First-principles data

clean r-TiO₂(110), reaction H2 → H* + H* (dissociative adsorption), 1.15 nm² slab cell by rev-vdW-DF2//r²SCAN+rVV10 (remark: not checked against measurements; sensitive to the slab's thickness) → adsorption energy before reaction (negative if bound) -0.15 eV
Ta₂N (P-31m, no. 162), V_Ta–P complex by RPBE on rescaled r²SCAN geometries (remark: not checked against measurements; the lowest interstitial has a host atom off its site, which may take a high barrier to reach; in the undisturbed crystal it would dissolve less, bind to vacancies more strongly and perhaps move faster) → log10 of the vacancies per host atom needed to trap half of the P (100 °C) -31.3, log10 of the vacancies per host atom needed to trap half of the P (400 °C) -17.6, log10 of the vacancies per host atom needed to trap half of the P (800 °C) -11.2